{"formula": "CH3CH2OH adsorbed on Ir(111) precovered with 11.6 F per nm²", "case": "1.03 nm² cell", "xc": "rev-vdW-DF2", "closest O(ads)–Ir(surf) contact [angstrom]": 2.10, "longest C–H bond in the adsorbed species [angstrom]": 1.14, "d(C–C) in the adsorbate [angstrom]": 1.50, "r(C–O) within the adsorbate [angstrom]": 1.46, "r(O–H) within the adsorbate [angstrom]": 1.01}